Computed values

- trigonal Cd₂HgSSe₂ (space group P3m1, trigonal): GGA-PBEsol (remark: without LO-TO splitting) maximum zone-center phonon frequency (no LO-TO splitting) 263 cm-1
- tetragonal AgZnBa₂N (space group P4/mmm, tetragonal): SOGGA ΔH_f -0.23 eV per atom
- tetragonal Ga₂At₃ (space group I4₁/amd, tetragonal), -0.75% biaxial strain in the (110) plane: r²SCAN ε_zz (z normal to the (110) plane) 0.714 %
- tetragonal Al₅CoY (space group P4/mmm, tetragonal), +3% uniaxial strain along [100], other dimensions held: MACE-MPA-0 (machine-learned potential) strain energy 9.387 meV per atom, uniaxial stress (tension positive) 5.659 GPa